DFT results

Q: What does LAK on r²SCAN geometries give for a Ga atom (neighbours O at 1.88, 1.93, 1.96 and 2.00 Å; H at 1.72 and 1.91 Å; nearest metal Zn at 2.97 Å; 1.7 Å from the defect) at an O vacancy holding two H (charge 0; as two H on metals; the missing O was bonded to 2 Ga and 1 Zn; nearest metals Ga at 1.7 Å, Zn at 1.8 Å, Ga at 2.1 Å, Ga at 3.0 Å and Ga at 3.3 Å) in amorphous Ga-Zn oxide (Ga:Zn = 2:1) (remark: such values missed their lab check; a learned potential made the glass)?
A: The quadrupole coupling C_Q of ⁷¹Ga is -7.2 MHz and the field-gradient asymmetry η is 0.45.

Q: What does r2SCAN give for a Ga atom (bonded to 5 O; 2.68 Å from the defect) at interstitial H (charge -1; as a hydroxyl; nearest metals Zn at 2.4 Å, In at 2.5 Å, In at 2.5 Å, Ga at 2.7 Å and Ga at 2.7 Å) in amorphous oxide with a metal composition of In:Ga:Zn = 2:3:1 (remark: such values missed their lab check; a learned potential made the glass; metals trap two of the electrons, and in HSE06 such forms are almost never as stable as charge +1)?
A: The quadrupole coupling C_Q of ⁷¹Ga is 19.5 MHz and the field-gradient asymmetry η is 0.46.

Task: estimate the HSE06 on r²SCAN geometries result for a Ga atom (bonded to 5 O; 2.63 Å from the defect) at an O vacancy holding one H (charge -1; as H on metal; the missing O was bonded to 1 In and 2 Ga; nearest metals Ga at 1.6 Å, In at 1.7 Å, Ga at 2.2 Å, Ga at 3.3 Å and In at 3.4 Å) in amorphous ternary oxide containing indium and gallium in a mole ratio of 1 to 5 (remark: such values missed their lab check; a learned potential made the glass; metals trap two of the electrons, and in HSE06 such forms are almost never as stable as charge +1; includes a lasting rearrangement of the glass).
Answer: quadrupole coupling C_Q of ⁷¹Ga 16.1 MHz

Q: What does LAK on r²SCAN geometries give for a Ga atom (bonded to 5 O at 1.84 to 2.07 Å) in amorphous ternary oxide containing indium and gallium in a mole ratio of 1 to 2 (defect-free, quenched sample 5) (remark: such values missed their lab check; a learned potential made the glass; the sign means little, as η is near 1)?
A: The quadrupole coupling C_Q of ⁷¹Ga is -15.5 MHz.

Q: What does HSE06 on r²SCAN geometries give for a Ga atom (bonded to 5 O; 3.26 Å from the defect) at an O vacancy with one H 6.8 Å away (charge +1; as H on metal; the missing O was bonded to 2 In, 1 Ga and 1 Zn; the metals nearest to the vacant site are Zn at 1.9 Å, In at 1.9 Å, Ga at 2.3 Å, In at 2.5 Å and In at 3.4 Å) in amorphous oxide with a metal composition of In:Ga:Zn = 3:2:1 (remark: such values missed their lab check; a learned potential made the glass; includes a lasting rearrangement of the glass)?
A: The quadrupole coupling C_Q of ⁷¹Ga is 10.2 MHz.

Q: What does r2SCAN give for a Ga atom (bonded to 4 O; 3.82 Å from the defect) at an O vacancy (charge 0; the missing O was bonded to 2 In and 1 Ga; nearest metals Ga at 1.6 Å, In at 1.8 Å, In at 2.5 Å, In at 3.3 Å and In at 3.5 Å) in amorphous oxide with a metal composition of In:Ga:Zn = 4:1:1 (remark: such values missed their lab check; a learned potential made the glass; the sign means little, as η is near 1)?
A: The quadrupole coupling C_Q of ⁷¹Ga is 7.8 MHz and the field-gradient asymmetry η is 0.97.

Q: What does LAK on r²SCAN geometries give for a Ga atom (bonded to 4 O at 1.82 to 1.86 Å) in amorphous Ga-Zn oxide (Ga:Zn = 5:1) (defect-free, quenched sample 7) (remark: such values missed their lab check; a learned potential made the glass)?
A: The quadrupole coupling C_Q of ⁷¹Ga is -9.4 MHz.

Q: What does HSE06 on r²SCAN geometries give for a Ga atom (bonded to 4 O; to 5 O without the defect; 2.31 Å from the defect) at an O vacancy with one H 2.4 Å away (charge -1; as H on metal; the missing O was bonded to 3 Ga; the metals nearest to the vacant site are Ga at 1.4 Å, Zn at 2.0 Å, Ga at 2.3 Å, Zn at 3.0 Å and Ga at 3.2 Å) in amorphous oxide with a metal composition of In:Ga:Zn = 1:2:1 (remark: such values missed their lab check; a learned potential made the glass; metals trap two of the electrons, and in HSE06 such forms are almost never as stable as charge +1)?
A: The quadrupole coupling C_Q of ⁷¹Ga is -28.9 MHz.

Q: What does r²SCAN with semicore states give for a Ga atom (bonded to 4 O at 1.79 to 1.95 Å) in amorphous oxide with a metal composition of In:Ga:Zn = 1:4:1 (defect-free, quenched sample 7) (remark: such values missed their lab check; a learned potential made the glass)?
A: The quadrupole coupling C_Q of ⁷¹Ga is 27.1 MHz.

Task: estimate the r2SCAN result for a Ga atom (bonded to 4 O; 3.12 Å from the defect) at an O vacancy holding two H (charge 0; as two H on metals; the missing O was bonded to 1 Ga and 3 Zn; nearest metals Ga at 1.7 Å, Zn at 2.2 Å, Zn at 2.4 Å, Zn at 2.5 Å and Zn at 3.3 Å) in amorphous ternary oxide containing gallium and zinc in a mole ratio of 1 to 2 (remark: such values missed their lab check; a learned potential made the glass; includes a lasting rearrangement of the glass).
Answer: quadrupole coupling C_Q of ⁷¹Ga -11.8 MHz and field-gradient asymmetry η 0.51

Q: What does r2SCAN give for a Ga atom (bonded to 4 O; 3.94 Å from the defect) at an O vacancy holding one H (charge -1; as H on metal; the missing O was bonded to 3 In; nearest metals In at 1.9 Å, In at 2.2 Å, In at 2.2 Å, Zn at 3.5 Å and Zn at 3.5 Å) in amorphous oxide with a metal composition of In:Ga:Zn = 3:1:2 (remark: such values missed their lab check; a learned potential made the glass; it may ionize in a larger cell; metals trap two of the electrons, and in HSE06 such forms are almost never as stable as charge +1; includes a lasting rearrangement of the glass)?
A: The quadrupole coupling C_Q of ⁷¹Ga is 8.5 MHz and the field-gradient asymmetry η is 0.63.

Q: What does r2SCAN give for a Ga atom (bonded to 4 O; to 5 O without the defect; 1.99 Å from the defect) at an O vacancy (charge +2; the missing O was bonded to 1 In, 1 Ga and 2 Zn; nearest metals Ga at 2.0 Å, Zn at 2.1 Å, Zn at 2.5 Å, In at 2.7 Å and Ga at 3.5 Å) in amorphous oxide with a metal composition of In:Ga:Zn = 1:3:2 (remark: such values missed their lab check; a learned potential made the glass; includes a lasting rearrangement of the glass)?
A: The quadrupole coupling C_Q of ⁷¹Ga is -17.4 MHz and the field-gradient asymmetry η is 0.42.

Q: What does LAK on r²SCAN geometries give for a Ga atom (neighbours O at 1.82, 1.85 and 1.86 Å; H at 1.57 Å; nearest metal Ga at 3.14 Å; 1.57 Å from the defect) at an O vacancy holding one H (charge -1; as H on metal; the missing O was bonded to 1 In and 2 Ga; nearest metals In at 1.7 Å, Ga at 1.9 Å, Ga at 2.4 Å, In at 3.2 Å and Ga at 3.4 Å) in amorphous ternary oxide containing indium and gallium in a mole ratio of 2 to 1 (remark: such values missed their lab check; a learned potential made the glass; it may ionize in a larger cell; metals trap two of the electrons, and in HSE06 such forms are almost never as stable as charge +1)?
A: The quadrupole coupling C_Q of ⁷¹Ga is 8.0 MHz and the field-gradient asymmetry η is 0.41.

Q: What does LAK on r²SCAN geometries give for a Ga atom (bonded to 4 O; to 5 O without the defect; 2.70 Å from the defect) at interstitial H (charge +1; as a hydroxyl; nearest metals Zn at 2.3 Å, Zn at 2.6 Å, In at 2.7 Å, Ga at 2.7 Å and Zn at 2.7 Å) in a-InGaZnO<sub>4</sub> cooled at a rate of 270 × 10¹² K/s (remark: such values missed their lab check; a learned potential made the glass)?
A: The quadrupole coupling C_Q of ⁷¹Ga is 12.8 MHz.

Task: estimate the LAK on r²SCAN geometries result for a Ga atom (bonded to 4 O; 2.26 Å from the defect) at an O vacancy (charge +2; the missing O was bonded to 2 In and 1 Ga; nearest metals Ga at 2.3 Å, In at 2.5 Å, In at 2.5 Å, Ga at 2.6 Å and In at 2.9 Å) in amorphous ternary oxide containing indium and gallium in a mole ratio of 3 to 1 (remark: such values missed their lab check; a learned potential made the glass).
Answer: quadrupole coupling C_Q of ⁷¹Ga 17.2 MHz

Task: estimate the r2SCAN result for a Ga atom (neighbours O at 1.81, 1.82 and 1.83 Å; H at 1.68 Å; nearest metal Ga at 2.96 Å; 1.68 Å from the defect) at an O vacancy holding one H (charge +1; as H on metal; the missing O was bonded to 3 Ga; nearest metals Ga at 1.9 Å, Ga at 1.9 Å, Ga at 2.2 Å, Ga at 3.2 Å and Ga at 3.4 Å) in amorphous Ga2O3 (remark: such values missed their lab check; a learned potential made the glass).
Answer: quadrupole coupling C_Q of ⁷¹Ga 19.6 MHz and field-gradient asymmetry η 0.55